First-principles data

monoclinic hafnium(IV) oxide (space group P2₁/c), Si_Hf-La_Hf associate, charge -1, C1 symmetry, atom: the defect's Si, with 4 O as neighbours by r2SCAN meta-GGA (remark: the structure may be metastable in r2SCAN) => largest eigenvalue of the on-site force-constant matrix (all other atoms held fixed) 39.9 eV/Å², self-force constant along the middle principal axis with the rest of the lattice frozen 37.8 eV/Å², minimum principal value of the onsite force-constant tensor Φii (all other atoms clamped) 31.9 eV/Å²
zinc-blende GeSi, Oᵢ-B_Si associate, an ordered alloy, charge -1, C1 but nearly Cs symmetry, atom: the defect's O, with 1 Si and 1 Ge as neighbours by r2SCAN meta-GGA (remark: the structure may be metastable in r2SCAN) => largest eigenvalue of the on-site force-constant matrix (all other atoms held fixed) 49.8 eV/Å², self-force constant along the middle principal axis with the rest of the lattice frozen 4.13 eV/Å², minimum principal value of the onsite force-constant tensor Φii (all other atoms clamped) 0.94 eV/Å²
aluminium nitride, Si_Al-Ga_Al associate, charge -1, Cs symmetry, atom: the defect's Si, with 4 N as neighbours by r2SCAN meta-GGA => largest eigenvalue of the on-site force-constant matrix (all other atoms held fixed) 40.7 eV/Å², self-force constant along the middle principal axis with the rest of the lattice frozen 31.5 eV/Å², minimum principal value of the onsite force-constant tensor Φii (all other atoms clamped) 27.8 eV/Å²
gallium mononitride, P_N-P_N associate, charge 0, Cs symmetry, atom: the defect's P, with 4 Ga as neighbours by r2SCAN meta-GGA => largest eigenvalue of the on-site force-constant matrix (all other atoms held fixed) 23.3 eV/Å², self-force constant along the middle principal axis with the rest of the lattice frozen 22.2 eV/Å², minimum principal value of the onsite force-constant tensor Φii (all other atoms clamped) 21.0 eV/Å²
hafnium zirconate (space group Pc), Hᵢ-La_Hf associate, polar orthorhombic phase, Hf and Zr in alternate (001) planes, charge -2, C1 symmetry, atom: the defect's H, with 1 Zr, 1 Hf, 5 O and 1 La as neighbours by r2SCAN meta-GGA => largest eigenvalue of the on-site force-constant matrix (all other atoms held fixed) 7.91 eV/Å², self-force constant along the middle principal axis with the rest of the lattice frozen 4.72 eV/Å², minimum principal value of the onsite force-constant tensor Φii (all other atoms clamped) 4.52 eV/Å², ΔZPE (H − D, harmonic approximation) 66 meV
indium monophosphide, Si_In-N_P associate, charge +1, C3v symmetry, atom: the defect's Si, with 1 N and 3 P as neighbours by r2SCAN meta-GGA => largest eigenvalue of the on-site force-constant matrix (all other atoms held fixed) 17.9 eV/Å², self-force constant along the middle principal axis with the rest of the lattice frozen 11.0 eV/Å², minimum principal value of the onsite force-constant tensor Φii (all other atoms clamped) 11.0 eV/Å²
diamond-cubic Ge (space group Fd-3m), Bi on Ge's site next to N on Ge's site, at the measured lattice, charge 0, C3v symmetry, atom: the defect's N, with 3 Ge as neighbours by r2SCAN meta-GGA => largest eigenvalue of the on-site force-constant matrix (all other atoms held fixed) 14.4 eV/Å², self-force constant along the middle principal axis with the rest of the lattice frozen 14.4 eV/Å², minimum principal value of the onsite force-constant tensor Φii (all other atoms clamped) 2.42 eV/Å²
monoclinic gallium sesquioxide, Si_Ga-C_O associate, charge -1, at a 4-fold site of O and a 4-fold site of Ga, Cs symmetry, atom: the defect's Si, with 3 O and 1 C as neighbours by r2SCAN meta-GGA => largest eigenvalue of the on-site force-constant matrix (all other atoms held fixed) 38.4 eV/Å², self-force constant along the middle principal axis with the rest of the lattice frozen 35.1 eV/Å², minimum principal value of the onsite force-constant tensor Φii (all other atoms clamped) 30.4 eV/Å²